DFT results

Formula  Symmetry  Method  Volume [Å³ per atom]
rhombohedral Cl6CuNb  R-3  r²SCAN  22.6
rhombohedral C3Mg3O4Ti4  R-3m  PBEsol  9.7